DFT results

silanol-terminated SiO2 (α-cristobalite, (101) face) with 4.9 single ≡Si–OH sites per nm², Zr atom (in C6H20HfN3O3Zr; bonded to 2 O and 3 N) of the adsorbed product of the step Hf-O-H* + Zr(NMe2)4 → Hf-O-Zr(NMe2)3* + HNMe2 (earlier: HfCl4 binds at O-H and loses Cl as HCl, then H2O replaces the grafted group's Cl with OH, releasing HCl (three times)), adsorbed at a surface density of 0.61 × 10¹⁴ per cm² by r2SCAN on r2SCAN+rVV10 geometries (remark: the product may have lower forms) => net Bader charge of the zirconium atom in the ground state 2.42 e, atoms-in-molecules (AIM) charge on Zr with the core vacancy present and its charge counted 2.37 e, core-hole-induced increase in the adsorbate's Bader electron count (overestimates CT) 0.11
AlIr in Pm-3m, Zr_Al at the (110) APB, 1/2[1-11] shift, after a sideways translation away from the ideal geometry by DFT-r2SCAN => zirconium Bader net charge at the nearest site to the fault plane 1.75 e, dNN(Zr), site closest to fault plane 2.621 angstrom, Bader charge on Zr in the bulk-like region far from the fault 1.78 e, shortest bond length of Zr in the bulk-like region away from the fault 2.659 angstrom, V_rel (far from the fault) 10.0 Å³
zircon-type ZrSiO4, pair made of H at an interstitial site and H at an interstitial site, charge 0, atom: Zr with 8 O at 2.14 to 2.28 Å and 2 H at 2.22 Å, 2.2 Å from the defect by DFT-r2SCAN => net Bader charge on Zr in the ground state 2.74 e, change in Zr Bader charge relative to the perfect crystal -0.01 e
bare, unpassivated (-111) surface of the monoclinic polymorph of ZrO2, surface Zr atom (bonded to 5 O, and to 2 F of the adsorbate; 0.7 Å below the adsorbate-free surface's top heavy atom; one of 2 alike) beside reacted F2 (split into 2 × F (on Zr)), adsorbed at a surface density of 0.75 × 10¹⁴ per cm² by r2SCAN on r2SCAN+rVV10 geometries (remark: other products may be lower) => net Bader charge of the zirconium atom in the ground state 2.66 e, atoms-in-molecules (AIM) charge on Zr with the core vacancy present and its charge counted 2.71 e
ordered Hf0.5Zr0.5O2 in Pc, oxygen–hafnium divacancy, polar orthorhombic phase, Hf and Zr in alternate (001) planes, charge -2, on the O site with 2 Hf at 2.04 to 2.13 Å and 1 Zr at 2.17 Å, atom: Zr with 6 O at 2.00 to 2.19 Å, 2.3 Å from the defect by DFT-r2SCAN => net Bader charge on Zr in the ground state 2.63 e, change in Zr Bader charge relative to the perfect crystal -0.04 e
tantalum in Im-3m, zirconium on a tantalum site at a coherent twin boundary (CTB) on (112), laterally displaced from the ideal structure by DFT-r2SCAN => zirconium Bader net charge at the nearest site to the fault plane 0.96 e, dNN(Zr), site closest to fault plane 2.853 angstrom, Bader charge on Zr in the bulk-like region far from the fault 0.95 e, shortest bond length of Zr in the bulk-like region away from the fault 2.916 angstrom, V_rel (far from the fault) 4.0 Å³
β-Si3N4(0001) slab terminated by 6.0 NH2 and 6.0 NH per square nanometer of surface, Zr atom (in C6H18N3Zr; bonded to 3 N, and to 2 N of the surface) of the adsorbed product of the step N-H* + Zr(NMe2)4 → N-Zr(NMe2)3* + HNMe2, adsorbed at a surface density of 0.67 × 10¹⁴ per cm² by r2SCAN on r2SCAN+rVV10 geometries (remark: the product may have lower forms) => net Bader charge of the zirconium atom in the ground state 2.40 e, atoms-in-molecules (AIM) charge on Zr with the core vacancy present and its charge counted 2.31 e, core-hole-induced increase in the adsorbate's Bader electron count (overestimates CT) 0.36
clean MgO(100), Zr atom (bonded to 4 Cl, and to O of the surface) of intact adsorbed ZrCl4, adsorbed at a surface density of 0.71 × 10¹⁴ per cm² by r2SCAN on r2SCAN+rVV10 geometries (remark: a bond of the surface opens; less sure, as electrons probably drifted into a level that the hole pulls down) => atoms-in-molecules (AIM) charge on Zr with the core vacancy present and its charge counted 2.33 e, core-hole-induced increase in the adsorbate's Bader electron count (overestimates CT) 0.40
Si(100)-(2×1) with every dimer capped by one NH2 and one H, the NH2 groups aligned on one side of the row, Zr atom (bonded to 4 Cl, and to 2 N of the surface) of intact adsorbed ZrCl4, adsorbed at a surface density of 0.85 × 10¹⁴ per cm² by r2SCAN on r2SCAN+rVV10 geometries => net Bader charge of the zirconium atom in the ground state 2.41 e
am-InGaZnO4 with a surface OH concentration of 6.9 per nm², Zr atom (in Cl2HOZr; bonded to O and 2 Cl, and to 2 O of the surface) of the adsorbed product of the step O-ZrCl3* + H2O → O-ZrCl2(OH)* + HCl (earlier: ZrCl4 binds at O-H and loses Cl as HCl), adsorbed at a surface density of 0.86 × 10¹⁴ per cm² by r2SCAN on r2SCAN+rVV10 geometries (remark: one small patch, and a learned potential made the glass; the surface is metastable, as it has a lower form; the product may have lower forms) => net Bader charge of the zirconium atom in the ground state 2.52 e, atoms-in-molecules (AIM) charge on Zr with the core vacancy present and its charge counted 2.51 e, core-hole-induced increase in the adsorbate's Bader electron count (overestimates CT) 0.50
one Zr atom on free-standing monolayer h-BN with a divacancy, where it lands by r2SCAN+rVV10 => Bader charge of Zr 1.60 e, μ_Zr (Hirshfeld) 1.21 Bohr magnetons, net spin moment 2 Bohr magnetons, closest Zr–N distance 2.04 angstrom, closest Zr–B distance 2.43 angstrom
TiAl3 in I4/mmm, Zr on Al's site, the lowest of the inequivalent sites by DFT-r2SCAN => Bader charge on Zr 0.57 e, local magnetic moment on Zr 0.0 Bohr magnetons, relaxation volume ΔV_rel 9.1 Å³, nearest Zr–Ti separation 2.82 angstrom, nearest Zr–Al separation 2.90 angstrom
o-Hf0.5Zr0.5O2 layer with a TiN(111) electrode on each side, Zr atom (bonded to 5 O at 2.03 to 2.39 Å and 1 Ti at 3.63 Å; 2.7 Å into the orthorhombic Hf0.5Zr0.5O2 from the electrode's outer plane that the polarization points towards) in a stack by DFT-r2SCAN (remark: one small model of the interface; the stack's own moments are left out) => ground-state net Bader charge on the zirconium atom 1.75 e, occupancy gain of the atom carrying the core hole (states within about ±1 eV of EF) 0.93
Cu(111) (clean surface), Zr atom (bonded to 4 Br, and to 3 Cu of the surface) of intact adsorbed ZrBr4, adsorbed at a surface density of 1.14 × 10¹⁴ per cm² by r2SCAN on r2SCAN+rVV10 geometries => net Bader charge of the zirconium atom in the ground state 1.91 e, atoms-in-molecules (AIM) charge on Zr with the core vacancy present and its charge counted 1.50 e, core-hole-induced increase in the adsorbate's Bader electron count (overestimates CT) 1.21